Calculated properties

Formula	Space group	System	Functional	Remark	Result
Ge(110):H, one H on each top Ge atom, after substituting Br for 2.2 H per nm²	-	removal of one surface atom as GeBr2(g), 1.36 nm² cell	rev-vdW-DF2//r2SCAN+rVV10	not checked against measurements; an upper bound	energy required for removal at the least strongly held site found, any ligands being taken from the surface 3.23 eV
bilayer of WSiGeN4 (N-Si-N-W-N-Ge-N from the bottom) on MoSi2N4 in AbBcBbA CbBaBbC stacking	-	sites lettered from the bottom, anions in capitals, strained to a common lattice	rev-vdW-DF2	not checked against measurements	relative stacking energy, referenced to AbBcBbA BaAcAaB 43.00 meV per unit cell; spacing of the atomic planes bounding the van der Waals gap 3.130 Å; potential step ΔV (upper minus lower vacuum) -548.6 mV; interlayer shear frequency ωS in the rigid-layer model 8.0 cm^-1; rigid-layer breathing mode frequency 27.1 cm^-1
bare Ru(0001)	-	N atom (bonded to C and Mo, and to 2 Ru of the surface) of intact adsorbed Mo(NtBu)2(NMe2)2, coverage 0.63 per nm²	RPBE ΔSCF on r2SCAN+rVV10 geometries	not checked against measurements; partly dissociated, with a bond stretched by over 18%	core-level N 1s binding-energy shift (relative to N bonded to C and Mo in gaseous Mo(NtBu)2(NMe2)2, after adding the adsorbate-free surface's work function) 0.04 eV
polar orthorhombic (Pca21) ZrO2 with Si on 3.12% of the cation sites and Ti on 3.12% of the cation sites	-	stress-free, one quasi-random Zr30SiTiO64 cell	r2SCAN+rVV10	the polar phase is strongly distorted	Si effective coordination number 4.0; mean bond distance of Si to its bonded neighbours 1.678 Å; Zr effective coordination number 6.4; mean bond distance of Zr to its bonded neighbours 2.132 Å; Ti effective coordination number 5.4; mean bond distance of Ti to its bonded neighbours 1.964 Å
reduced-density amorphous InGaZnO4 (ρ = 4.75 g cm⁻³)	-	H atom (no metal; nearest O at 2.59 and 3.43 Å; H at 0.747 Å) at an O vacancy with two H 3.0 Å away (charge +1; as H2; the missing O was bonded to 1 Ga and 2 Zn; the metals nearest to the vacant site are Ga at 1.8 Å, Zn at 2.6 Å, Zn at 2.8 Å, In at 3.1 Å and Ga at 3.7 Å)	LAK on r2SCAN geometries	a learned potential made the glass; the structure isn't a minimum in HSE06; this form is never the stable one in HSE06	s-projected atomic spin population (PAW sphere) 0.001 electrons
CH3CHCH3 adsorbed on Ni/Si-terminated NiSi(010) (axes b < a < c)	-	-	rev-vdW-DF2	-	net QTAIM charge on the adsorbate -0.62 e; ΔWF on adsorption, 1.16 nm² per adsorbate -0.31 eV; highest harmonic vibrational frequency of the adsorbate 2976 cm^-1
exchange reaction Ta(CH3O)5(g) + Zn(C2H5)2(g) → Ta(C2H5)(CH3O)4(g) + Zn(C2H5)(CH3O)(g)	-	-	collision-limit rate theory on ωB97M-V//ωB97X-D3(BJ)	not checked against measurements; no saddle was found, and the real rate may be far lower	upper limit to log10 of the reaction efficiency k/k_coll at 100 °C (high-pressure limit) -9.8; upper limit to log10 of the reaction efficiency k/k_coll at 200 °C (high-pressure limit) -7.6; upper limit to log10 of the reaction efficiency k/k_coll at 300 °C (high-pressure limit) -6.1; upper limit to log10 of the reaction efficiency k/k_coll at 400 °C (high-pressure limit) -5.1
a-GaZnO (Ga:Zn = 1:5)	-	O atom (bonded to 4 Zn; 3.24 Å from the defect) at an O vacancy holding two H (charge 0; as two H on metals; the missing O was bonded to 4 Zn; nearest metals Zn at 1.6 Å, Zn at 2.1 Å, Zn at 2.1 Å, Zn at 2.7 Å and Zn at 3.5 Å)	r2SCAN	not checked against measurements; a learned potential made the glass; includes a lasting rearrangement of the glass; with the core hole its sign may differ	initial-state O 1s core-level shift (CLS) from the mean O binding energy in the defect-free film 0.03 eV; initial-state O 1s core-level shift (CLS) from the same atom's binding energy in the pristine structure 0.07 eV
(111)A-oriented InP with a clean 2×2 surface	-	reaction Ga(CH3)3(g) → Ga(CH3)2* + CH3* (dissociative adsorption; Ga(CH3)2 goes to the P atom and CH3 to the In atom) at two bonded surface atoms (bare In and bare P), 1.80 nm² cell	rev-vdW-DF2//r2SCAN+rVV10	not checked against measurements	pre-reaction adsorption energy, negative when bound -0.62 eV; energy of reaction, from isolated reactants to product -1.06 eV
CuAu-I ordered InGaAs2	P-4m2	Ir on Ga's site, In and Ga in alternate (001) planes (the real alloy is mostly random), charge +2, atom: As with 1 Ir at 2.37 Å, 1 Ga at 2.56 Å and 2 In at 2.70 Å, 2.4 Å from the defect	r2SCAN ΔSCF	such values missed their lab check; one k-point can split like atoms by about 0.3 eV	initial-state term of ΔEB(As 3d) (defective minus perfect crystal) 0.88 eV
tetragonal SrTiO3	I4/mcm	vacancy of Ti next to interstitial H, charge -3, C1 but nearly Cs symmetry, atom: the defect's H, with 1 O as neighbours	r2SCAN	the perfect host has unstable modes in r2SCAN	highest local vibrational mode (LVM) frequency with only this atom allowed to move 3506 cm^-1; Einstein wavenumber along the intermediate principal axis (all other atoms fixed) 630 cm^-1; single-atom vibrational frequency in the softest direction with all other atoms frozen 623 cm^-1
TiSi2	Cmcm	interstitial Ar, most stable site, Ar next to 2 Ti and 7 Si, host Si displaced off the lattice sites, Ar taken from Ar gas	r2SCAN	not checked against measurements; the lowest interstitial has a host atom off its site, which may take a high barrier to reach; the small cell strains the interstitial, raising its energy	solution energy without ZPE correction 10.79 eV; E_sol (with ZPE) 10.84 eV
monolayer AgScP2Se6 in the CuInP2S6 structure	-	in a form with no polar shift, on the polar form's lattice	r2SCAN+rVV10	not checked against measurements; it has no polar well	energy difference from the polar phase 0.0 meV per 10-atom cell
amorphous In-Zn oxide (In:Zn = 1:3)	-	O atom (bonded to 4 Zn; 2.41 Å from the defect) at interstitial H (charge +1; as a hydroxyl; nearest metals Zn at 2.4 Å, Zn at 2.4 Å, Zn at 2.6 Å, Zn at 2.6 Å and In at 2.6 Å)	r2SCAN	not checked against measurements; a learned potential made the glass; without the cell's charged background, about 0.2 eV higher per unit of positive charge; with the core hole its sign may differ	initial-state O 1s core-level shift (CLS) from the mean O binding energy in the defect-free film -0.09 eV; initial-state O 1s core-level shift (CLS) from the same atom's binding energy in the pristine structure -0.05 eV
H_i in a-In-Si-O (In:Si = 5:1)	-	155-atom sample no. 5	r2SCAN	a learned potential made the glass; the activation energy is too high, to judge by measurements on In-Ga-Zn oxides	long-range diffusion barrier relative to the most stable site, q = +1 1.24 eV
P segregated to the coincidence interface between Cu(111) and Al-terminated wurtzite AlN(0001)	-	one solute atom per 0.72 nm², matched at 13:9 surface cells, rotated by 13.9°, AlN strained by -2.2% and -2.2%	PBEsol	the same calculation in r2SCAN missed its lab check; an idealized interface, with no sites tried inside the AlN; the conductor would break within itself first; includes a transfer of charge that parted faces wouldn't have	Rice-Wang ΔW_sep per solute, solute retained on the cleaved AlN surface (< 0 embrittling) -1.59 eV
zinc-blende ZnS(110) with H2S at 1:1 to the top-layer Zn, one third of it dissociated into SH and H	-	etch step *Zn + *SH + HF(g) + H2O(g) → *Zn-F + H2O(g) + H2S(g) (HF turning SH into H2S, with H2O as the proton's relay), 1.22 nm² cell	transition-state theory on rev-vdW-DF2//r2SCAN+rVV10	not checked against measurements; a lower path may exist; the products lie above the transition state; the reference surface relaxed to a lower form	base-10 logarithm of the forward rate constant in s⁻¹ at 25 °C, with the adsorbed state as the initial state -4.1; base-10 logarithm of the forward rate constant in s⁻¹ at 250 °C, with the adsorbed state as the initial state 2.7; base-10 logarithm of the forward rate constant in s⁻¹ at 600 °C, with the adsorbed state as the initial state 6.3
wurtzite InN	P63mc	Nb on In's site	DD-RSH-CAM	-	shortest Nb–N separation, defect charge +2 1.95 Å; displacement of Nb from the lattice site in charge state +2 0.01 Å
bixbyite In2O3	Ia-3	Ni on In's site, S6-symmetric In site, charge -1, 2 unpaired electrons, no free-carrier scattering	PBEsol (partly with r2SCAN force constants) + T-matrix and Boltzmann transport	the same calculation in r2SCAN missed its lab check on dopants that give free carriers; the defect's scattering is probably a little low; leaves out scattering by the defect's spin or reorientation	defect concentration giving ΔκL/κL,0 = −10% at 300 K 2.9e+20 cm⁻³
SiC	F-43m	interstitial Al at the C core of the Lomer edge dislocation, Burgers vector 1/2⟨110⟩, line along ⟨110⟩, glide plane (001), core structure: 5/7 ring, one defect per 12.3 Å of line	r2SCAN	not checked against measurements; the crystal between the cell's cores is strongly sheared	+3/-1 charge-state transition energy at the dislocation core, referenced to the bulk valence band edge 0.93 eV
a-InGaZnO (In:Ga:Zn = 2:1:1)	-	O atom (neighbours In at 2.07 Å (which has 5 O), In at 2.13 Å (6 O), In at 2.24 Å (6 O), In at 2.29 Å (5 O)), defect-free, quenched sample 5, 1 eV broadening, energy scale calibrated to ZnO's measured peak	LAK with a full core hole on r2SCAN geometries	not checked against measurements; a learned potential made the glass	O K-edge XANES peak height (absolute cross section, peak 1 of 2) 1.04 Mb; oxygen K-edge photoabsorption cross section at peak 2 of 2 0.78 Mb
HfZrO4	Pc	C on O's site next to La on Hf's site, an ordered alloy, in its lowest form at each charge	HSE06	not checked against measurements	change in defect formation energy at -1.5% volumetric strain under hydrostatic deformation, charge state +1, Fermi level at the VBM 342 meV; change in defect formation energy at +1.5% volumetric strain under hydrostatic deformation, charge state +1, Fermi level at the VBM -346 meV; formation energy at -2% (001) biaxial strain relative to the unstrained crystal, charge state +1, Fermi level at the valence band maximum 821 meV; formation energy at +2% (001) biaxial strain relative to the unstrained crystal, charge state +1, Fermi level at the valence band maximum -823 meV; change in defect formation energy at -1% strain under uniaxial stress along [100], charge state +1, Fermi level at the VBM 251 meV; change in defect formation energy at +1% strain under uniaxial stress along [100], charge state +1, Fermi level at the VBM -252 meV
a-InGaZnO (In:Ga:Zn = 1:1:4)	-	In atom (with a share of the trapped electrons; neighbours O at 2.06, 2.09 and 2.13 Å; nearest metal Zn at 2.72 Å; 1.82 Å from the defect) at an O vacancy holding one H (charge -1; as H on metal; the missing O was bonded to 1 In and 2 Zn; nearest metals Zn at 1.6 Å, Zn at 1.8 Å, In at 1.8 Å, Zn at 2.8 Å and In at 2.9 Å)	LAK ΔSCF on r2SCAN geometries	not checked against measurements; a learned potential made the glass; metals trap two of the electrons, and in HSE06 such forms are almost never as stable as charge +1; without the cell's charged background, about 0.2 eV higher per unit of positive charge	In 3d binding energy relative to the average for indium in the defect-free film -0.62 eV
interstitial Bi impurity in hydrogenated silicon nitride dielectric (amorphous SiN:H, [H] = 20 at.%)	-	charge +1, Fermi level at mid-gap, mean over cells' lowest sites	r2SCAN	not checked against measurements; the glass is a bond-switching model; the guest binds to a flaw of the glass in some cells	E_sol (ref. bulk Bi) 2.63 eV; solution energy relative to an isolated Bi atom 0.35 eV
hexagonal TaB2	P6/mmm, no. 191	hafnium diffusing by the vacancy mechanism, on Ta's site, paired with a vacancy of Ta	PBEsol on r2SCAN geometries	the same calculation in r2SCAN missed its lab check	Q at fixed vacancy concentration 6.65 eV
hydroxylated (-111) face of monoclinic-phase HfO2 with singly coordinated OH at 2.3 nm⁻² and bridging OH at 2.3 nm⁻²	-	band of the bend of CH bonded to two C and Hf (the 2nd highest in wavenumber of 6 such; 2 modes per cell) at the reacting site after the step O-H* + HfCp2Cl2 → O-Hf(C5H5)2Cl* + HCl, 1.3 nm² cell	PBEsol	such values missed their lab check in r2SCAN+rVV10; the product may have lower forms	harmonic band position averaged over modes with intensities as weights 1238 cm^-1
α-AlF3(11-20)	-	reaction Al(HCOO)* + 2 F* → Al vacancy + AlF2(HCOO)(g) at a top Al atom (originally bonded to 5 F), 1.39 nm² cell	rev-vdW-DF2//r2SCAN+rVV10	not checked against measurements	desorption energy of the etching product 4.03 eV
RuSi	Pm-3m	dissolved Mn, rich limits set by the pure elements or spontaneous vacancies, ignoring other compounds	optB86b-vdW on r2SCAN geometries	the same calculation in r2SCAN missed its lab check; may not be converged with the cell's size; this route is in doubt	Ru-rich equilibrium activation enthalpy of diffusion via V_Si, with its most stable site as the zero of energy 3.24 eV; activation energy for Si-vacancy-mediated diffusion at equilibrium under Si-rich conditions, referenced to the most stable site 5.04 eV
amorphous In-Ga-Zn oxide (In:Ga:Zn = 1:2:1)	-	Zn atom (bonded to 5 O; 3.37 Å from the defect) at interstitial H (charge -1; as H on metal; nearest metals Ga at 1.6 Å, Zn at 2.2 Å, Zn at 2.6 Å, Ga at 3.1 Å and Ga at 3.2 Å)	r2SCAN	such values missed their lab check; a learned potential made the glass; usually not the lowest form at this charge; includes a lasting rearrangement of the glass	⁶⁷Zn C_Q 23.9 MHz; quadrupolar asymmetry 0.51
an extra Li atom in amorphous Ir45Ta55	-	relaxed from the largest voids, mean over sites	PBEsol on r2SCAN geometries	the same calculation in r2SCAN missed its lab check; a learned potential made the glass; some hops end in hardly any well; single hops understate the barrier to diffusion	single-hop diffusion barrier, easiest hop 1.37 eV
monoclinic ZrO2	P21/c	Ga on Zr's site next to Ta on Zr's site, charge -1, spin 1/2, about C1 symmetry, nucleus: Ga with 6 O at 1.92 to 2.23 Å, part of the defect, 3.71 Å from the atom with the most spin	HSE06	the isotropic part lacks core polarization	principal value of A(⁶⁹Ga) closest to zero 30.8 MHz; ⁶⁹Ga A-tensor eigenvalue of intermediate magnitude 30.9 MHz; largest-magnitude principal value of the ⁶⁹Ga hyperfine tensor 32.8 MHz
reactant complex of the gas-phase ligand exchange Sb(N(CH3)2)3 + Al(CH3)3 → Sb(N(CH3)2)2(CH3) + Al(N(CH3)2)(CH3)2	-	singlet	ωB97M-V//ωB97X-D3(BJ)	not checked against measurements	enthalpy minus the summed enthalpies of the isolated reactants, all at 298 K -107.6 kJ mol⁻¹